First-principles data

Task: estimate the rev-vdW-DF2 result for Br₂ on unpassivated, bare Rh(111) (coverage 1.01 per nm², reacted: split into 2 × Br (on Rh), 1 Br-Br bond opened).
Answer: shortest Br-Rh bond length between adsorbate and surface 2.54 angstrom